## ScNi₂Si (space group P6₃/mmc)
r²SCAN results
Sc 3d projected DOS at the Fermi level (states/eV per Sc atom): 0.60
Ni 3d projected DOS at the Fermi level (states/eV per Ni atom): 0.30
Si 3p projected DOS at the Fermi level (states/eV per Si atom): 0.38

## YbBiCl₆ (space group C2)
r²SCAN+rVV10 results
average net Bader charge per Yb atom: 2.05 e
average net Bader charge per Bi atom: 1.76 e
average net Bader charge per Cl atom: -0.64 e

## NaLaTiO4 (space group P4/nmm)
r²SCAN results
DOS effective mass md* of the conduction band: 2.5 m_e
effective density of states in the conduction band at 300 K: 9.9e+19 per cm³
energy difference between the first and second conduction bands: 0.00 eV
effective mass of a hole (m*h): 6.7 m_e
hole DOS mass mdh: 14 m_e
NV (300 K): 1.3e+21 per cm³

## UBr2Cl (space group Cmcm)
r²SCAN+rVV10 results
first-neighbor distance r(U–Cl): 2.77 Å
first-neighbor distance r(U–Br): 3.04 Å